Simulation summary

Al2PTaO8 in Cmmm; r2SCAN (remark: doubtful); mean electron mass: 0.97 m_e
PbTi2SnO6 in Amm2, (001) plane strained biaxially by +3.6%; HSE06; calculated band gap: 2.2 eV
half-Heusler ScPtSb, (110) plane strained biaxially by -2%; PET-MAD-S 1.6 (machine-learned potential); energy relative to the unstrained cell: 12.11 meV/atom; mean in-plane stress, positive in tension: -4.623 GPa
TiNbMoCu in F-43m, -0.5% biaxial strain in the (001) plane; HSEsol; density of states within about 0.2 eV of the Fermi level: 0.738 states/eV per atom; mean Fermi velocity: 4.208 10⁵ m/s; energy relative to the unstrained cell: 0.373 meV/atom; mean in-plane stress, positive in tension: -0.956 GPa
Sn2Si3C3 in Pm; LDA; volume: 14 Å³/atom
CsKPdC2 in P3m1; HSE06 (remark: without LO-TO splitting); top optical phonon: 1911 cm-1
InSe2 in C2/m; rVV10; volume: 27 Å³/atom
ordered Zn0.4Cd0.6S0.6Te0.4 in R3m; PBEsol; lowest optical phonon at the zone centre (negative if imaginary): 24.68 cm⁻¹
LiLa2AuO2Te2 in P-4m2, (001) plane strained biaxially by +1.5%; HSE06; calculated band gap: 2.2 eV
CdZn7S7Se in P3m1; r2SCAN; energy of formation: -0.9 eV/atom
BeZn5Te6 in P3m1; r2SCAN; energy of formation: -0.5 eV/atom
beryllium selenide in P4/nmm, under uniaxial strain of +1% in the [100] direction; r2SCAN; calculated smallest direct gap: 3.202 eV; vs expt.: unstrained BeSe (zincblende, F-43m): smallest direct gap 5.5 eV (direct gap at zone centre)